Hg2(HF2)F3 in Cmcm was studied in DFT (r2SCAN), where its mean electron effective mass equals 0.47 m_e.

Within DFT (r2SCAN), rhombohedral ordered Ba<sub>1.5</sub>Sr<sub>0.5</sub>ZnWO<sub>6</sub> in R3m is found to have a mean electron effective mass of 1.70 m_e.